compound	case	theory	remark	result
van der Waals bilayer of WSSe in AbA BcB registry with the Se sides of its two Se-W-S layers facing each other	at 1 GPa vertical pressure, sites listed from the bottom up, capitals for anions	rev-vdW-DF2 with spin-orbit coupling	not checked against measurements	K-point valence band edge referenced to the upper vacuum level -5.794 eV; layer 1 contribution to the VBM (layers counted from the bottom) 2 %; layer 2 contribution to the VBM (layers counted from the bottom) 98 %; vacuum-aligned CBM at fractional position 0.55 along Γ→K (top-side vacuum reference) -4.575 eV; CBM weight on layer 1 from the bottom 60 %; CBM weight on layer 2 from the bottom 40 %
polar orthorhombic (Pca21) HfO2 with Si on 3.12% of the cation sites and Sn on 3.12% of the cation sites	stress-free, one quasi-random Hf30SiSnO64 cell, uniform polarization reversal with the polar and spacer layers swapping roles	r2SCAN meta-GGA	not checked against measurements; another path to the same state is lower	energy barrier for polarization reversal 30.0 meV per formula unit
loss of one H atom from adsorbed CH₃CH₂OH to the Mo(110) surface, leaving CH₂CH₂OH* and H*, at a N(CH₃)₂ precoverage of 4.5 per nm²	1.12 nm² of surface per periodic cell	r2SCAN+rVV10//rev-vdW-DF2	the same calculation in rev-vdW-DF2 missed its lab check on clean surfaces' barriers; the layer rearranges into a higher form than its reference, and a lower one may exist	activation barrier relative to the adsorbed reactant 0.99 eV; reverse activation barrier from the separately adsorbed products 1.32 eV; transition-state energy referenced to the vapour-phase reactant 0.63 eV
interfacial Nb in the Rh(111)/Al₂O₃(0001) coincidence interface (alpha polymorph of Al₂O₃, Al-terminated)	one impurity atom per 0.75 nm², near-coincidence match of 3:1 surface cells, in-plane rotation 30°, misfit accommodated by straining Al₂O₃ -2.2% and -2.2%	DFT (PBEsol)	the same calculation in r2SCAN missed its lab check; an idealized interface, with no sites tried inside the Al2O3; the cell's two interfaces act on each other across the thin layer; a lower structure may exist	solute-induced change in the work of separation per solute atom in the Rice-Wang model, solute on the Rh side after fracture (negative = embrittling) -0.09 eV
interstitial O near the interface of monoclinic HfO2(001) on amorphous SiO2	2.1 Å into the monoclinic HfO2 from interface 1, bonded to 1 O at charge +2, bonded to 1 Hf + 2 Si at charge -2	HISS	one site in one model; shallow levels aren't counted; includes a wider rearrangement of the stack; the defect moves or rebonds away from this site; its depth differs with its charge	favored charge state at EF = EV of monoclinic HfO₂ 2 e; defect charge state favoured when the Fermi level sits at the conduction-band minimum of m-HfO₂ -2 e
structurally amorphous LaSi₂	prepared by the melt-quenching technique	DFT (PBEsol)	a learned potential made the glass	smallest distance between two lanthanum atoms 3.31 Å; shortest La–Si distance 2.83 Å; smallest distance between two silicon atoms 2.28 Å
hydroxylated (101) face of α-cristobalite SiO₂ with 4.9 OH nm⁻² present as single silanols	band of the wag of OH2 bonded to Mg (mixed with the rock of OH2 bonded to Mg; skeletal bend at Si bonded to four O; one mode per cell) at the reacting site before the step Mg-O-H* + Hf(NMe2)4 → Mg-O-Hf(NMe2)3* + HNMe2 (earlier: MgCp2 binds at O-H and loses Cp as CpH, then H2O replaces the grafted group's Cp with OH, releasing CpH), cell covering 1.6 square nanometres	DFT (PBEsol)	not checked against measurements; other bonds also changed, which the equation doesn't show; rough, from few k-points	absolute IR intensity A per cell (E ∥ surface, both directions summed) 10 km/mol
loss of one H atom from adsorbed (CH₃)₂NNH₂ to the Ir(111) surface, leaving CH₃N(CH₂)NH₂* and H*, at a CO precoverage of 7.8 per nm²	1.03 nm² of surface per periodic cell	r2SCAN+rVV10//rev-vdW-DF2	the same calculation in rev-vdW-DF2 missed its lab check on clean surfaces' barriers; the layer rearranges into a higher form than its reference, and a lower one may exist; any barrier to entering the layer is left out	transition-state energy referenced to the vapour-phase reactant -0.49 eV
an O vacancy near the interface of amorphous La2O3 on amorphous HfO2	1.2 Å into the amorphous La2O3 from interface 1, total charge +1, reaction: H in the O vacancy → the vacancy + H on a nearby anion	r2SCAN meta-GGA	one path at one site in one model; an end point may not be fully relaxed; may include a change elsewhere in the stack; not checked against measurements	forward barrier height 2.57 eV; reverse energy barrier 0.16 eV; reaction energy (negative = exothermic) 2.41 eV
Zn_5 cluster on the clean TaC(100) surface	unreacted adsorbed state	RPBE	the same calculation in r2SCAN+rVV10 missed its lab check; a larger cell may hold a lower, longer shape	energy of the heaped or upright form relative to the flat-lying form -0.06 eV
rock-salt MgO with 2 Y on Mg sites and 1 Mg vacancy in a 16-formula-unit supercell	minimum-energy configuration among those sampled, fully optimized, C2 symmetry, a ≤ b ≤ c in pseudocubic notation	DFT (PBEsol)	not checked against measurements; includes local shifts around the defects	average polar displacement of Mg along a 0.000 Å; average polar displacement of Mg along b 0.008 Å; c component of the average Mg polar displacement 0.008 Å; ionic polarisation (point-charge model, formal valences) 0.4 μC cm⁻²
the reaction CH3CH(CH3)NH* → CH3CH(CH3)N* + H* on Al/Cu-terminated η2-CuAl(001) (axes b < c < a)	-	optB88-vdW//rev-vdW-DF2	the same calculation in rev-vdW-DF2 missed its lab check	activation barrier relative to the adsorbed reactant 1.48 eV